Simulation summary

Co$_3$Ir in P6$_3$/mmc / r2SCAN / absolute value of the nuclear quadrupole coupling constant of iridium 5.75 MHz / highest ν$_{NQR}$(Ir) 2.87 MHz
LaAuGa$_3$ in I4mm / r2SCAN / absolute value of the nuclear quadrupole coupling constant of gold 47.1 MHz / highest ν$_{NQR}$(Au) 23.6 MHz
Sc3AuAl3Ge2 in P-62m / r2SCAN / absolute value of the nuclear quadrupole coupling constant of gold 101 MHz / highest ν$_{NQR}$(Au) 50.4 MHz
CsHg$_2$S$_2$Cl in Pmmn / r2SCAN+rVV10 / absolute value of the nuclear quadrupole coupling constant of mercury 661 MHz / highest ν$_{NQR}$(Hg) 333 MHz
HfIrGe in P-62m / r2SCAN / absolute value of the nuclear quadrupole coupling constant of iridium 165 MHz / highest ν$_{NQR}$(Ir) 82.6 MHz
Cu2HgGeTeSe3 in Cm / r2SCAN+rVV10 / absolute value of the nuclear quadrupole coupling constant of mercury 72.9 MHz / highest ν$_{NQR}$(Hg) 40.4 MHz
Sr$_2$Pd$_4$AuGe$_3$ in P$\bar{4}$m2 / r2SCAN / absolute value of the nuclear quadrupole coupling constant of gold 99.9 MHz / highest ν$_{NQR}$(Au) 50.0 MHz
Cs2NaHgCl5 in Cmc21 / r2SCAN+rVV10 / absolute value of the nuclear quadrupole coupling constant of mercury 233 MHz / highest ν$_{NQR}$(Hg) 124 MHz
Ta$_2$AuAl in Pmmm / r2SCAN / absolute value of the nuclear quadrupole coupling constant of gold 265 MHz / highest ν$_{NQR}$(Au) 140 MHz
Sc$_6$AuSb$_2$ in P$\bar{6}$2m / r2SCAN / absolute value of the nuclear quadrupole coupling constant of antimony 7.50 MHz / highest ν$_{NQR}$(Sb) 2.25 MHz
Ba$_2$Au$_6$Ga in P$\bar{3}$m1 / r2SCAN / absolute value of the nuclear quadrupole coupling constant of gold 158 MHz / highest ν$_{NQR}$(Au) 89.1 MHz
MgIr$_2$Cu in C2/m / r2SCAN / absolute value of the nuclear quadrupole coupling constant of iridium 116 MHz / highest ν$_{NQR}$(Ir) 65.0 MHz
W3NiIr4 in I4/mmm / r2SCAN / absolute value of the nuclear quadrupole coupling constant of iridium 9.17 MHz / highest ν$_{NQR}$(Ir) 4.71 MHz
La$_2$Rh$_3$AuSn$_4$ in P$\bar{4}$m2 / r2SCAN / absolute value of the nuclear quadrupole coupling constant of gold 53.6 MHz / highest ν$_{NQR}$(Au) 26.8 MHz
NiIrSn$_2$ in Pmma / r2SCAN / absolute value of the nuclear quadrupole coupling constant of iridium 717 MHz / highest ν$_{NQR}$(Ir) 359 MHz
Ba2IrPtN in P4/mmm / r2SCAN+rVV10 / absolute value of the nuclear quadrupole coupling constant of iridium 1343 MHz / highest ν$_{NQR}$(Ir) 672 MHz
Zr$_6$IrAu in I4/mmm / r2SCAN / absolute value of the nuclear quadrupole coupling constant of gold 280 MHz / highest ν$_{NQR}$(Au) 140 MHz
MnAg3Au4 in I4/mmm / r2SCAN / absolute value of the nuclear quadrupole coupling constant of gold 54.8 MHz / highest ν$_{NQR}$(Au) 30.3 MHz
CaIr$_3$Ge$_7$ in R$\bar{3}$c / r2SCAN / absolute value of the nuclear quadrupole coupling constant of iridium 133 MHz / highest ν$_{NQR}$(Ir) 71.3 MHz
MgPd$_2$PtB in P4/mmm / r2SCAN / absolute value of the nuclear quadrupole coupling constant of palladium 37.5 MHz / electric field gradient (EFG) V$_{zz}$ at platinum nuclei -14.1 ×10²¹ V/m² / electric field gradient asymmetry η at the platinum nucleus 0.00
Sr$_2$Au$_6$Ga$_3$ in R$\bar{3}$c / r2SCAN / absolute value of the nuclear quadrupole coupling constant of gold 281 MHz / highest ν$_{NQR}$(Au) 150 MHz
BaHgGa2Cl8 in R-3 / r2SCAN+rVV10 / absolute value of the nuclear quadrupole coupling constant of mercury 6.72 MHz / highest ν$_{NQR}$(Hg) 3.36 MHz
WFe$_2$Ir in P4/mmm / r2SCAN / absolute value of the nuclear quadrupole coupling constant of iridium 218 MHz / highest ν$_{NQR}$(Ir) 109 MHz
BaAu2Sn2 in I4/mmm / r2SCAN / absolute value of the nuclear quadrupole coupling constant of gold 64.5 MHz / highest ν$_{NQR}$(Au) 32.3 MHz